Crystal, Case, Method, "Shortest N-Rh distance (adsorbate N, surface Rh) [Å]", N–H bond distance in the adsorbate [Å]
NH₂ on acac-precovered Rh(211) (1.7 acac/nm²), "1.78 nm² cell, acac: acetylacetonate", rev-vdW-DF2, 2.05, 1.02